Simulation summary

crystal & space group & system & functional & remark & result \\
\hline
AlZn3Ni4 & I4/mmm, No. 139 & spin-orbit: if heavy & r2SCAN meta-GGA & - & phonon-limited resistivity at 300 K along the best direction in r2SCAN, with any correction for spin-orbit coupling 3.18 μΩ cm; ratio of the highest to the lowest resistivity by direction in r2SCAN, with any correction for spin-orbit coupling 1.99; phonon-limited resistivity at 77 K by Ziman's formula in r2SCAN, with any correction for spin-orbit coupling 0.67 μΩ cm; rise of the phonon-limited resistivity with temperature at 300 K in r2SCAN, with any correction for spin-orbit coupling 0.370 % per K; Drude lifetime of the electrons at 300 K in r2SCAN, with any correction for spin-orbit coupling 26.4 fs; plasma energy in r2SCAN, with any correction for spin-orbit coupling 6.24 eV \\
InYTeSe & R3m, No. 160 & - & r2SCAN meta-GGA & - & calculated least direct gap 1.52 eV \\
In2Cs3Sb3 & Cmcm, No. 63 & - & HSE06 hybrid DFT & - & calculated band gap 1.05 eV \\
WB2C2 & P-6m2 & - & r2SCAN meta-GGA & - & bulk modulus 331 GPa \\
TaZrAsS(10-10) slab & P3m1, No. 156 & - & r²SCAN+rVV10 & - & surface energy 2.05 J/m2 \\
In3BiPbTl2S8(001) slab & C2/m, No. 12 & alternative termination & r2SCAN meta-GGA & may be polar & surface energy 0.49 J/m2 \\
MgLiO(10-10) slab & P-3m1, No. 164 & - & r2SCAN meta-GGA & - & surface energy 0.67 J/m2 \\
Cu2NaAsS4 & Pmn2_1, No. 31 & - & r2SCAN meta-GGA & - & calculated band gap 0.96 eV \\